Computed values

1. V3Cr3Ge2 in R32: r2SCAN-L (remark: doubtful: it includes the strain energy of another functional's geometry) formation energy per atom -0.23 eV per atom
2. gold niobium nitride AuNbN2 in No. 166: PET-OMAD-S (machine-learned potential) average volume per atom 13.0 Å^3/atom
3. Tl4MnSnF12 in R-3m, -1% biaxial strain in the (0001) plane: DFT-PBEsol directional harmonic mean hole mass ⟨1/mh*⟩⁻¹ 2.418 m_e, largest on-site spin moment 2.677 Bohr magnetons, elastic strain energy 0.593 meV per atom, average in-plane stress (tensile positive) -0.300 GPa
4. intermetallic Ti5Cr in No. 65, +3% shear strain between [001] and [010]: MACE-MPA-0 (machine-learned potential) elastic strain energy 1.564 meV per atom, shearing stress (τ) 1.048 GPa
5. manganese palladium platinum oxide MnPdPtO6 in No. 163: r2SCAN+rVV10 directional harmonic mean hole mass ⟨1/mh*⟩⁻¹ 2.792 m_e, largest on-site spin moment 2.915 Bohr magnetons, total-energy difference E − E(ordered P312) -0.359 meV per atom
6. cadmium zinc oxide CdZn7O8 in No. 156: mBJ calculated Eg 1.70 eV
7. intermetallic SrPdPb3 in No. 107, on the lattice of SrPdSn3: DFT-PBEsol bulk modulus B 87 GPa
8. BaSbO3 in C2/m, +0.75% uniaxial strain along [001]: DFT (r2SCAN) elastic strain energy 0.391 meV per atom, uniaxial stress σ (positive in tension) 1.249 GPa